Calculated properties

Q: What does RPBE on rescaled r2SCAN geometries give for a free-standing (100) slab, 2.93 nm thick, of HfN (hafnium nitride) [Fm3̄m] (13 atomic layers) (remark: this method missed its lab check on elements' work functions)?
A: The work function Φ is 2.12 eV.

Task: estimate the RPBE on rescaled r2SCAN geometries result for a free-standing 1.3 nm thick (0001) film of TaN [P-6m2] (9 atomic layers, both faces Ta-terminated, with 6.7 N atoms/nm² adsorbed in an ordered layer on the top face) (remark: this method missed its lab check on elements' work functions).
Answer: WF (avg. of top and bottom faces) 5.18 eV

Task: estimate the rev-vdW-DF2 result for HCOO adsorbed on Rh(100) (1.16 nm² cell) (remark: a forced packing, past saturation).
Answer: work function of the adsorbate-covered surface at 11.2 per nm² 6.93 eV, mean Bader charge per adsorbate at 11.2 per nm² -0.44 e, work function of the adsorbate-covered surface at 12.0 per nm² 7.24 eV and mean Bader charge per adsorbate at 12.0 per nm² -0.44 e

Q: What does RPBE on rescaled r2SCAN geometries give for a free-standing (0001) slab, 0.87 nm thick, of TaSi₂ (tantalum disilicide) [P6₂22] (4 atomic layers) (remark: this method missed its lab check on elements' work functions)?
A: The work function Φ is 4.08 eV.

Task: estimate the rev-vdW-DF2//r2SCAN+rVV10 result for initially bare Nb(110), after adsorbing 3.3 S per nm² (0.92 nm² cell) (remark: r2SCAN+rVV10 missed its lab check on level shifts).
Answer: WF 5.04 eV and ΔΦ relative to the unmodified surface 0.32 eV

Q: What does RPBE//r2SCAN+rVV10 give for initially bare Al(100), after adsorbing 9.4 I per nm² (1.27 nm² cell) (remark: a rebuilt layer, which a real surface needn't reach; r2SCAN+rVV10 missed its lab check on level shifts)?
A: The WF is 4.91 eV and the ΔΦ relative to the unmodified surface is 0.67 eV.

Task: estimate the DFT-r2SCAN result for a free-standing 1.09 nm diameter [0001] nanowire of Cu2Al3 [P-3m1] (32 atoms per repeat, as Al19Cu13) (remark: this method missed its lab check on elements' work functions).
Answer: work function Φ 4.50 eV

Q: What does DFT-r2SCAN give for a freestanding 0.74-nm-diameter nanowire oriented along the [111] direction of AlMo₃ [Pm3̄n] (24 atoms per repeat, as Al6Mo18) (remark: this method missed its lab check on elements' work functions; magnetic here, unlike the bulk, perhaps spuriously)?
A: The work function Φ is 3.74 eV.